First-principles data

With r²SCAN+rVV10, we obtain for bis(2,4-dimethylpentadienyl)ruthenium adsorbed on a full inhibitor layer of butanethiol (bound by BuSH → C4H9S* + ½ H2; 5.7 per nm²), less one molecule per cell, on clean Ru(0001) (1.57 nm² surface unit cell) (remark: not checked against measurements) a molecular E_ads, negative for exothermic adsorption of -0.68 eV.
Calculations on MoF6 adsorbed on methyl-functionalized amorphous SiO₂ (model of SiOCH) with 2.8 Si-CH₃/nm² and 1.4 OH/nm² (1.45 nm² surface unit cell) with r²SCAN+rVV10 (remark: not checked against measurements; one patch of a glass that a learned potential made; the slab may have a lower form) yield a molecular E_ads, negative for exothermic adsorption of -0.53 eV.
With r²SCAN+rVV10, we obtain for tetraisopropoxohafnium adsorbed on a full inhibitor layer of acetic acid (bound by AcOH + NH2* → C2H3O2* + NH3; 4.3 per nm²) on amorphous Si3N4 with 4.3 NH2 and 4.3 NH per nm² (1.16 nm² cell) (remark: not checked against measurements; crowded by its periodic images; one patch of a glass that a learned potential made; the slab has a lower form) a molecular E_ads, negative for exothermic adsorption of -1.13 eV.
With rev-vdW-DF2//r²SCAN+rVV10, we obtain for H2 adsorbed on a full inhibitor layer of acetic acid (bound by AcOH → C2H3O2* + ½ H2; 7.4 per nm²) on clean W(110) (1.48 nm² surface unit cell) (remark: r2SCAN+rVV10 missed its lab check on layers' densities and losses) a molecular E_ads, negative for exothermic adsorption of -0.04 eV.
With r²SCAN+rVV10, we obtain for MoCl5 adsorbed on a full inhibitor layer of 3-hexyne (bound by hexyne + H* → C6H11*; 2.5 per nm²), less one molecule per cell, on amorphous HfO2 with 6.7 OH per nm² (1.19 nm² cell) (remark: not checked against measurements; one patch of a glass that a learned potential made) a molecular E_ads, negative for exothermic adsorption of -1.77 eV.
Calculations on H2 adsorbed on a full inhibitor layer of 1,2,4-triazole (bound by triazole + OH* → C2H2N3* + H2O; 2.7 per nm²) on amorphous Al₂O₃ surface with an OH density of 7.2 nm⁻² (1.11 nm² surface unit cell) with ωB97M-V//r²SCAN+rVV10 (remark: r2SCAN+rVV10 missed its lab check on layers' densities and losses; one patch of a glass that a learned potential made; the slab has a lower form) yield a molecular E_ads, negative for exothermic adsorption of -0.10 eV.